Simulation summary

r²SCAN gives H$_\text{i}$ in sapphire (aluminum(III) oxide) (charge +1, C1 symmetry, local vibrational mode: the 3rd highest of 3, a bend or wag of H across its bond to O) a fractional contribution of the defect's hydrogen atom to the kinetic energy of the mode of 0.70, a modal KE fraction (O neighbour, 1.00 Å from defect H) of 0.10 and a polar angle θ of the displacement relative to c (defect H) of 73 deg.

r²SCAN gives an O atom (bonded to 1 In, 1 Ga and 1 Zn at 1.80 to 2.10 Å) in amorphous In-Ga-Zn oxide (In:Ga:Zn = 1:1:4) (defect-free, quenched sample 3) (remark: such values missed their lab check; a learned potential made the glass) a ¹⁷O quadrupole coupling C_Q (eQV_zz/h) of 5.19 MHz and a quadrupolar asymmetry parameter η$_Q$ of 0.42.

optB88-vdW//rev-vdW-DF2 predicts that (CH$_3$)$_3$CNH(ads) on Mo(110) (remark: the same calculation in rev-vdW-DF2 missed its lab check) has a ΔE$_f$ (vs. CH$_4$(g), NH$_3$(g), H$_2$(g)) of 1.04 eV.

ωB97M-V/C-PCM//B3LYP-D4 gives the forward reaction of the aqueous equilibrium HCl + [In(OH)$_3$(NH$_2$)]⁻ ⇌ NH$_3$ + [InCl(OH)$_3$]⁻ (undissociated molecules at 1 mol/L in pure water, no explicit solvent) (remark: checked against only a few measurements) a Gibbs free energy change for the reaction at 25 °C of -147.1 kJ/mol.

PBE0-D3(BJ) on r²SCAN+rVV10 geometries predicts that the reaction Si-O + HF → Si-F + H-O of one molecule with one Si-O bond in vitreous Hf$_2$Si$_2$O$_5$N$_2$ (at the bond with the lowest transition state found) (remark: barely checked against measurements; a learned potential made the glass; probably about 0.2 eV too low, to judge by coupled cluster on molecules; the search is unsure in glasses with a metal; the molecule may have easier ways to react; the attacked bond doesn't fully break; includes the molecule's move from another atom, where it may react more easily) has a transition-state energy above the molecule's lowest state beside the bond of 0.07 eV.

HSE06 ΔSCF on r²SCAN geometries predicts that the (B$_\text{C}$–As$_\text{Si}$) defect complex in 4H-carborundum (4H polytype, charge 0, on the C site with 4 Si at 1.89 Å and the Si site with 4 C at 1.89 to 1.90 Å, atom: As with 1 B at 1.93 Å and 3 C at 1.94 to 1.95 Å, part of the defect) (remark: such values missed their lab check) has an As 3d BE shift referenced to the arsenic-on-silicon defect with charge +1 of -1.10 eV.

transition-state theory on r²SCAN+rVV10 gives the ligand transfer F* + SiCl2(CH3)2 → Cl* + SiFCl(CH3)2, which hands Cl to a top Hf atom (originally bonded to 6 F) on HfF$_4$ (100) surface (1.52 nm² cell) (remark: this method missed its lab check on barriers) a base-10 logarithm of the forward rate per unoccupied site in s⁻¹, from the gas at 1 Torr, 150 °C of -1.7, a base-10 logarithm of the forward rate per unoccupied site in s⁻¹, from the gas at 1 Torr, 250 °C of -1.4, a base-10 logarithm of the forward rate per unoccupied site in s⁻¹, from the gas at 1 Torr, 350 °C of -1.2, a log10 of the rate constant (s⁻¹) from the adsorbed state at 150 °C of 0.0, a log10 of the rate constant (s⁻¹) from the adsorbed state at 250 °C of 2.3 and a log10 of the rate constant (s⁻¹) from the adsorbed state at 350 °C of 3.8.

BEEF-vdW on rescaled rev-vdW-DF2 geometries gives the (10$\bar{1}$1) face of ruthenium with one boron atom incorporated substitutionally in its first atomic layer (remark: the same calculation in rev-vdW-DF2 missed its lab check on pure metals) a ΔE for host + BH$_3$(g) → host with B in place of one Ru + 3/2 H$_2$(g) + Ru(s) of -0.61 eV and a segregation energy E$_{seg}$ with respect to the same type of site at a depth of 4.4 Å (negative if this site is favoured) of -1.64 eV.